DFT results

r2SCAN gives InGaAlP3 in Cmc21 an enthalpy of formation of -0.5 eV atom⁻¹. MACE-MPA-0 (machine-learned potential) predicts that Ni<sub>2</sub>Mo in I4/mmm, no. 139 has an enthalpy of formation of 0.0 eV atom⁻¹. RPA@r²SCAN predicts that Ta<sub>2</sub>ScLaO<sub>8</sub> in P2, no. 3 has an enthalpy of formation of -3.4 eV atom⁻¹. PBEsol predicts that TiHf<sub>3</sub>N<sub>4</sub>Se<sub>2</sub> in Cm, no. 8 has an enthalpy of formation of -1.6 eV atom⁻¹. PBEsol gives SrYGa4 in I-4m2 an enthalpy of formation of -0.6 eV atom⁻¹. MS-PBEl predicts that Ga<sub>2</sub>SrSi<sub>2</sub> in P-3m1, no. 164 (remark: doubtful: it includes the strain energy of another functional's geometry) has an enthalpy of formation of -0.2 eV atom⁻¹. TM predicts that MoK<sub>3</sub>O<sub>3</sub>F<sub>3</sub> in R3, no. 146 (remark: doubtful: it includes the strain energy of another functional's geometry) has an enthalpy of formation of -2.5 eV atom⁻¹. rVV10 predicts that AlGaSe<sub>3</sub> in Cmc2<sub>1</sub>, no. 36 has an enthalpy of formation of -0.7 eV atom⁻¹. PET-OMat-S (machine-learned potential) predicts that GaNiZr<sub>4</sub> in P4/mcc, no. 124 has an enthalpy of formation of -0.4 eV atom⁻¹. PBEsol gives Cd3Hg2Se2S3 in Imm2 an enthalpy of formation of -0.4 eV atom⁻¹. r2SCAN predicts that BaCa3Ru4O12 in Pm (remark: doubtful: it includes the strain energy of another functional's geometry) has an enthalpy of formation of -2.1 eV atom⁻¹. r2SCAN predicts that NiCdRbCsF<sub>6</sub> in F-43m, no. 216 (remark: not the ground state) has an enthalpy of formation of -2.7 eV atom⁻¹. rVV10 predicts that ordered InSe<sub>1.25</sub>S<sub>0.75</sub> in Cm, no. 8 has an enthalpy of formation of -0.4 eV atom⁻¹. PBEsol gives Bi<sub>2</sub>Ga<sub>2</sub>Pt<sub>4</sub>ZrHf<sub>3</sub> in C2, no. 5 an enthalpy of formation of -0.8 eV atom⁻¹. LDA gives Ni<sub>4</sub>Co<sub>7</sub>Ru in P3m1, no. 156 (remark: doubtful: it includes the strain energy of another functional's geometry) an enthalpy of formation of 0.1 eV atom⁻¹. r2SCAN predicts that Al<sub>4</sub>Au<sub>3</sub>AgO<sub>8</sub> in Imm2, no. 44 has an enthalpy of formation of -2.2 eV atom⁻¹.